monoclinic C₁₀H₁₂La₂O₁₆ (space group P2₁/c, No. 14) / r2SCAN+rVV10 / E_form: -1.27 eV per atom
monoclinic MnPtZn₄ intermetallic (space group P2₁/m, No. 11) / r²SCAN / E_form: -0.31 eV per atom